Calculated properties

Calculations on monoclinic Ni$_2$GeSi in P2$_1$/m, no. 11 (+1% biaxial strain in the (001) plane) with PET-OMAD-S (machine-learned potential) yield an E(ε) − E(0) of 1.795 meV atom⁻¹ and an average in-plane stress (σ$_{xx}$ + σ$_{yy}$)/2 (tensile > 0) of 2.281 GPa.